DFT results

## MgCuPCl (Pmm2), pressure: 3 GPa
DFT-PBE results
average DOS within approximately ±0.2 eV of the Fermi level: 0.234 states/eV per atom
average vF: 4.831 10⁵ m/s

## ordered Zr0.5Ti0.5N (P-6m2), biaxial ε∥ = -0.75%, (0001) plane
DFT (LDA) results
average DOS within approximately ±0.2 eV of the Fermi level: 0.275 states/eV per atom
E_strained − E_unstrained: 2.699 meV per atom
average of the two in-plane principal stresses (tension taken as positive): -4.911 GPa